EuAuIn2 (No. 63), element: In by r2SCAN, with a core hole => mean In 3d5/2 binding energy with a core hole 443.79 eV, range of the In 3d5/2 binding energies over the sites 0.00 eV
Cu2Al2Se3S (C2) by DFT-r2SCAN => volume 21 Å³/atom
Hg7Zn24GeSe32 (No. 8) by DFT-HSE06 => volume 25 Å³/atom
Zr12Sn3RuO32 (No. 160) by DFT-r2SCAN => density 6.40 g/cm³, energy above competing phases 69 meV/atom, cohesive energy 6.81 eV/atom
HfV3O9 (P21/c) by r2SCAN+U => density 4.43 g/cm³, energy above competing phases 76 meV/atom
PrCu4Ga8 (No. 139), interstitial H by DFT-r2SCAN (remark: 4f moments left out) => binding energy of one added H atom -0.92 eV, volume that one added H atom takes up 7.5 Å³, change of the cell's net moment with one H atom added 0.00 μB
(130) LaPO surface (No. 63) by DFT-r2SCAN => surface energy 0.7 J/m2
CaCu3Ga2 (P6/mmm), (11-21) surface by r2SCAN+rVV10 => work function 3.9 eV